Crystal; System; Theory; Remark; Result
indium on the arsenic site near the HfO2/indium-terminated InAs(001) interface; interface 1, upper (001) surface of InAs, cation-terminated, adjoining HfO2: site 8.2 Å within InAs, bonded to 4 In; DFT (r2SCAN); "one site in one model; not converged with the cell's size; the same calculation in HSE06 missed its lab check"; effective correlation energy U_eff at charge state +1 0.26 eV
near-interface V_N, SiO2 on the polar faces of GaN; GaN (000-1) N-face against SiO2, interface 2, 3.2 Å into GaN, site bonded to 4 Ga; DFT (r2SCAN); "one site in one model; the same calculation in HSE06 missed its lab check"; effective correlation energy U_eff at charge state 0 -0.03 eV
C-site vacancy in the interface region of Al2O3 on a 4H-SiC(0001) substrate; within the 4H-SiC layer, 4.0 Å from its Si-polar (0001) face adjoining Al2O3 at interface 1, site bonded to 4 Si; TASK; "one site in one model; the same calculation in HSE06 missed its lab check"; "effective correlation energy U_eff at charge state +1 0.05 eV; effective correlation energy U_eff at charge state 0 1.25 eV; effective correlation energy U_eff at charge state -1 -0.16 eV"
near-interface V_C for SiO2 on polar-face 4H-SiC (model 3); 0.7 Å into 4H-SiC from interface 2 (C face, (000-1), 4H-SiC/SiO2), site bonded to 4 Si; DFT (r2SCAN); "one site in one model; the defect moves or rebonds away from this site; includes a wider rearrangement of the stack; the same calculation in HSE06 missed its lab check"; "effective correlation energy U_eff at charge state 0 6.15 eV; effective correlation energy U_eff at charge state -1 -2.32 eV"
interstitial Si near the interface of Si4O5N2 on Si(001); interface 1, 0.3 Å into a-Si4O5N2, charge +2: bonded to 1 N + 3 Si, charge -2: bonded to 1 O + 2 Si; DFT (r2SCAN); "one site in one model; includes a wider rearrangement of the stack; the defect moves or rebonds away from this site; a charge may be bound only by the small cell; the same calculation in HSE06 missed its lab check"; effective correlation energy U_eff at charge state -1 -0.88 eV
zinc on the silicon site near the interface of a-SiO2 on a-InGaZnO4; interface 1, depth 5.3 Å into a-SiO2, 4 oxygen neighbors; DFT (r2SCAN); "one site in one model; involves a charge at which the stack's own anions bond to each other; the same calculation in HSE06 missed its lab check"; effective correlation energy U_eff at charge state -1 0.78 eV
O vacancy near the interface of Hf0.5Zr0.5O2 on SiO2 on Si(001); 2.1 Å into the amorphous SiO2 from interface 2, the first interface of SiO2 with Hf0.5Zr0.5O2, at a site bonded to 2 Si; HISS; "one site in one model; includes a wider rearrangement of the stack; not converged with the cell's size; the same calculation in HSE06 missed its lab check"; effective correlation energy U_eff at charge state +1 -0.85 eV
Ga vacancy near the Al2O3/Ga-terminated GaAs(001) interface; 9.0 Å into the GaAs from interface 2, the lower cation-terminated (001) face of GaAs against Al2O3, at a site bonded to 4 As; HISS; "one site in one model; the same calculation in HSE06 missed its lab check"; effective correlation energy U_eff at charge state -2 0.31 eV